## amorphous mixed oxide of indium, gallium and zinc in the atomic proportions 10:1:1, Zn atom (bonded to 4 O at 1.92 to 2.06 Å), non-defective cell, melt-quench realization 2
r²SCAN with semicore states results
remark: such values missed their lab check; a learned potential made the glass
quadrupole coupling C_Q of ⁶⁷Zn: 21.6 MHz

## two-atom system of uncharged F and Bi in free space, lowest-energy state found, zero impact parameter, as a function of c.m. collision energy
scalar-relativistic MP2 results
remark: not checked against measurements
distance of closest approach (at 300 eV): 0.750 Å
distance of closest approach (at 1000 eV): 0.527 Å
distance of closest approach (at 3000 eV): 0.3575 Å

## the reaction CoO(CH2CHCH2)* → CoO* + CH2CHCH2* on Co(0001)
RPBE//rev-vdW-DF2 results
activation barrier from the adsorbed reactant: 0.97 eV

## [ReO3(OH)(H2O)] (solvent: water), distorted trigonal bipyramidal, singlet
ωB97M-V/SMD//B3LYP-D4 with no outer waters results
intrinsic atomic orbital charge on Re: 2.25 e
mean intrinsic atomic orbital charge per oxo ligand: -0.67 e
intrinsic atomic orbital charge on the hydroxide ligand: -0.37 e
intrinsic atomic orbital charge on the water ligand: 0.12 e
intrinsic atomic orbital charge on the most positive H: 0.437 e

## aqueous cleavage of the Si-O bond of SiF-O at a corner of the cage Si4O6, whose other corners bear H (a cluster model of SiO2) by H3PO4, associative pathway, 3 additional explicit waters, etchant concentration 1 mol/L
ωB97M-V/C-PCM//B3LYP-D4 results
remark: this method missed its lab check
Gibbs energy of the fourth transition state relative to the separated reactants (Si-O breaks, 25 °C): 25.4 kJ/mol
Gibbs energy of the product complex relative to the separated reactants (25 °C): -61.2 kJ/mol

## zinc blende gallium arsenide in F-43m, C interstitial defect, charge +1, spin 1/2, about C2v symmetry, nucleus: Ga with 4 As at 2.44 to 2.45 Å, 7.33 Å from the atom with the most spin, mean of 4 alike
DD-PBE0 on HSE06 geometries results
net spin on the atom (in its Voronoi cell): 0.003 electrons

## crystalline MnCl2 in R-3m, etch reaction MnCl2(s) + 2 CH4(g) → Mn(CH3)2(g) + 2 HCl(g)
r²SCAN+rVV10 results
overall reaction energy per atom removed: 6.74 eV

## freestanding (101)-oriented tetragonal HfO2 (P42/nmc) thin film with a thickness of 6 cation layers, indexed on a 3.6 × 3.6 × 5.2 Å cell, bare, doped with 1 Al for Hf and 1 F for O per 45 Å² cell, dopants in the outermost cation layer
r²SCAN on r²SCAN+rVV10 geometries results
remark: not checked against measurements; the doped film is only metastable
solution energy (taking up corundum and HF and giving off monoclinic HfO2 and H2O): -0.997 eV per Al
change on doping in the vacuum-level step (face near the dopants minus far face): 0.11 eV

## β-silicon nitride in P6_3/m, N-site vacancy, 3-fold Si-coordinated N site, mean distance 1.74 Å, total magnetic moment 0 μB for q = -1 and 1 μB for q = -2, metastable configuration for q = -2
HISS results
remark: from an extrapolated curve; such barriers missed their lab check, and real ones can be far lower
classical capture barrier from the configuration-coordinate curves (electron capture at charge -1): 0.00 eV

## atomic F on unsupported 1L MoSe2, adsorbate surface density 0.66 × 10¹⁸ m⁻²
rev-vdW-DF2//r²SCAN+rVV10 results
remark: not checked against measurements
adsorption energy (negative if bound): -1.93 eV
adsorption energy (against half a free F2 molecule): -0.76 eV

## bare Ru(0001), F atom (bonded to W; F-W 1.86 Å) of intact adsorbed WF6, coverage 0.99 per nm²
r²SCAN on r²SCAN+rVV10 geometries results
Bader charge of F (ground state): -0.60 e
Bader charge of F (with the core hole, counting its charge): 0.02 e
adsorbate's gain of Bader electrons with the core hole (which overstates the charge transfer): 0.70

## 4H-SiC in P63mc, Mn on Si's site, 4H polytype, charge -1, spin 2, on the quasi-cubic site of Si, about Cs symmetry, nucleus: Si with 4 C at 1.83 to 1.90 Å, 3.09 Å from the atom with the most spin, mean of 2 alike, the higher in isotropic coupling's size of 2 such
HSE results
remark: the isotropic part lacks core polarization
isotropic ²⁹Si hyperfine coupling a: -8.16 MHz
axial ²⁹Si hyperfine coupling b (A∥ = a + 2b): -0.64 MHz

## NH2/H-terminated AlN(10-10) (one NH2 on each surface Al, one H on each surface N), band of the less bonded N-H stretch of hydrogen-bonded NH2 bonded to Al (one mode per cell) at the reacting site after the step N-H* + SiMe3(NMe2) → N-SiMe3* + HNMe2, lateral cell size 0.9 nm²
GGA-PBEsol results
remark: not checked against measurements; the product may have lower forms; rough, from few k-points
infrared intensity (per cell, summed over both in-plane directions): 120 km/mol

## iridium in Fm-3m, isolated 1.09 nm thick (110) slab, 8 ML, T = 300 K, I ∥ [001]
RPBE on rescaled r²SCAN geometries results
remark: not checked against measurements; a lower magnetic state may have been missed; functionals differ widely on its moments
ballistic conductance per width: 19.6 G₀/nm
ballistic conductance per cross-sectional area: 1.38 ×10¹⁵ S/m²
ratio to the bulk's ballistic conductance per area: 0.688
ratio to the bulk's conductivity (at the same constant relaxation time): 0.385

## otherwise H-covered Si(001)-2×1, reaction Ge2H6(g) → GeH3* + GeH3* (dissociative adsorption; GeH3 goes to the Si atom and GeH3 to the P atom) at the two atoms of one dimer (bare Si and bare P), 2.36 nm² cell
HSE06-D3(BJ)//r²SCAN+rVV10 results
remark: r2SCAN+rVV10 missed its lab check on barriers; its electronic state is in doubt
reverse barrier: 1.14 eV

## amorphous In-Ga-Zn oxide (In:Ga:Zn = 4:1:1), In atom (bonded to 4 O; 3.49 Å from the defect) at an O vacancy holding one H (charge +1; as H on metal; the missing O was bonded to 1 In and 2 Ga; nearest metals Ga at 1.8 Å, In at 2.3 Å, Ga at 2.7 Å, In at 3.6 Å and In at 3.6 Å)
LAK on r²SCAN geometries results
remark: such values missed their lab check, which had only other elements; a learned potential made the glass
quadrupole coupling C_Q of ¹¹⁵In: 158 MHz